DFT results

Formula & System & Theory & Remark & Molecular E_ads, negative for exothermic adsorption [eV] \\
\hline
bare TiSi2(001) in the C54 phase & MoCl5 adsorbed on a full inhibitor layer of 3-hexyne (bound by hexyne → C6H9* + H*; 2.6 per nm²), less one molecule per cell,, supercell area of 1.57 nm² & rev-vdW-DF2//r2SCAN+rVV10 & not checked against measurements; the slab has a lower form & -5.78 \\
bare molybdenum(110) & (tert-butylimido)tris(dimethylamido)tantalum adsorbed on a full inhibitor layer of (dimethylamino)trimethylsilane (bound by SiMe3(NMe2) → SiC5H14N* + ½ H2; 2.0 per nm²), less one molecule per cell,, supercell area of 1.54 nm² & rev-vdW-DF2//r2SCAN+rVV10 & not checked against measurements & -2.24 \\
amorphous MoO3 with 4.1 OH per nm² (a model of molybdenum's native oxide), carrying the product of O-H* + Ru(tmm)(CO)3 → O-Ru(CO)3(tmm·H)* & H2 adsorbed, supercell area of 1.46 nm² & HSE06-D3(BJ)//r2SCAN+rVV10 & not checked against measurements; one patch of a glass that a learned potential made & -0.23 \\
bare tungsten(110) & H2O adsorbed on a full inhibitor layer of trimethylamine (bound by NMe3 → C3H8N* + ½ H2; 3.4 per nm²), supercell area of 1.48 nm² & optB88-vdW//r2SCAN+rVV10 & r2SCAN+rVV10 missed its lab check on layers' densities and losses & -0.23 \\
methylated amorphous SiO2 with 2.8 Si-CH3/nm² and 1.4 OH/nm² (model of SiOCH) & H2 adsorbed on a full inhibitor layer of (dimethylamino)dimethyl(octyl)silane (bound by SiMe2(nOct)(NMe2) + H* → SiC10H23* + C2H7N; 0.7 per nm²), supercell area of 1.45 nm² & r2SCAN+rVV10 & this method missed its lab check on layers' densities and losses; one patch of a glass that a learned potential made; the slab may have a lower form & -0.08 \\
bare copper(111) & tricarbonyl(trimethylenemethane)ruthenium adsorbed on a full inhibitor layer of octylphosphonic acid (bound by OctPO3H2 → PC8H18O3* + ½ H2; 5.4 per nm²), less one molecule per cell,, supercell area of 1.48 nm² & r2SCAN+rVV10 & not checked against measurements; the reference layer relaxed to a lower form & -0.37 \\
bare amorphous HfO2 & MoF6 adsorbed, 1.19 nm² cell & rev-vdW-DF2//r2SCAN+rVV10 & this method missed its lab check on desorption; a lower, reacted state exists; includes a rearrangement of the surface; one patch of a glass that a learned potential made & -2.43 \\
bare TiN(100) surface & MoCl5 adsorbed on a full inhibitor layer of methanesulfonic acid (bound by MeSO3H → CH3SO3* + ½ H2; 5.6 per nm²), less one molecule per cell,, supercell area of 1.78 nm² & rev-vdW-DF2//r2SCAN+rVV10 & not checked against measurements; the adsorbed precursor is ionized, so this holds only at about one per cell & -1.10 \\
a-Al2O3 (7.2 OH/nm²) & bis(tert-butylimido)bis(dimethylamido)molybdenum adsorbed on a full inhibitor layer of acetic acid (bound by AcOH + OH* → C2H3O2* + H2O; 5.4 per nm²), less one molecule per cell,, supercell area of 1.11 nm² & HSE06-D3(BJ)//r2SCAN+rVV10 & not checked against measurements; crowded by its periodic images; one patch of a glass that a learned potential made; the reference layer relaxed to a lower form; the slab has a lower form & -1.20 \\
Ru(0001) surface with a full monolayer of hydrogen adsorbed at fcc sites & RuO4 adsorbed, supercell area of 1.01 nm² & r2SCAN+rVV10 & not checked against measurements; a lower, reacted state exists; includes a rearrangement of the surface & -1.07 \\
clean NiSi(010) (Pnma setting, b the shortest axis) & bis(ethylcyclopentadienyl)ruthenium adsorbed on a full inhibitor layer of butanethiol (bound by BuSH → C4H9S* + H*; 4.4 per nm²), supercell area of 1.13 nm² & optB88-vdW//r2SCAN+rVV10 & not checked against measurements; the slab has a lower form & -1.06 \\
H-terminated Si(100)-(2×1), one H per surface dimer atom & bis(cyclopentadienyl)nickel adsorbed, supercell area of 1.18 nm² & optB88-vdW//r2SCAN+rVV10 & not checked against measurements & -0.65 \\
β-Si3N4(0001) with 6.0 Si-H and 6.0 NH per nm² & bis(cyclopentadienyl)ruthenium adsorbed, 1.50 nm² cell & HSE06-D3(BJ)//r2SCAN+rVV10 & not checked against measurements & -0.77 \\
dimerized (100) face of Si0.5Ge0.5 (2×1 reconstruction, every dimer atom singly H-terminated) & MoF6 adsorbed, supercell area of 1.22 nm² & HSE06-D3(BJ)//r2SCAN+rVV10 & not checked against measurements; an electron probably moves on adsorption; its electronic state is in doubt; one random arrangement of the alloy & -0.58 \\
disordered RuO2 layer on Ru(0001), with 3.8 OH per nm² (a model of ruthenium's native oxide) & bis(ethylcyclopentadienyl)ruthenium adsorbed, 1.57 nm² cell & optB88-vdW//r2SCAN+rVV10 & not checked against measurements; its electronic state is in doubt; one patch of a glass that a learned potential made & -1.31 \\
bare platinum(111) & tetraisopropoxohafnium adsorbed, supercell area of 1.67 nm² & rev-vdW-DF2//r2SCAN+rVV10 & this method missed its lab check on desorption; its electronic state is in doubt & -2.28 \\
a-InGaZnO4 (6.9 OH/nm²) & bis(ethylbenzene)molybdenum adsorbed, supercell area of 1.16 nm² & r2SCAN+rVV10 & not checked against measurements; an electron probably moves on adsorption; one patch of a glass that a learned potential made; the slab has a lower form & -1.35 \\
(0001)-oriented hexagonal La2O3 with a hydroxyl-terminated surface carrying 10.0 OH sites per nm² & tricarbonyl(trimethylenemethane)ruthenium adsorbed on a full inhibitor layer of aniline (bound by aniline + OH* → C6H6N* + H2O; 3.3 per nm²), less one molecule per cell,, supercell area of 1.20 nm² & optB88-vdW//r2SCAN+rVV10 & not checked against measurements; the slab has a lower form; the surface has many forms, and lower ones may exist & -0.97 \\
bare rhodium(111) & MoO2Cl2 adsorbed on a full inhibitor layer of butanethiol (bound by BuSH → C4H9S* + ½ H2; 7.0 per nm²), less one molecule per cell,, supercell area of 0.99 nm² & r2SCAN+rVV10 & not checked against measurements; r2SCAN+rVV10's magnetism here may be an artefact; the reference layer relaxed to a lower form & -0.70 \\
hydroxylated monoclinic ZrO2 (-111) surface with a bridging OH density of 4.5 nm⁻² & tris(acetylacetonato)ruthenium adsorbed, supercell area of 1.33 nm² & HSE06-D3(BJ)//r2SCAN+rVV10 & not checked against measurements; a lower, reacted state exists & -1.64 \\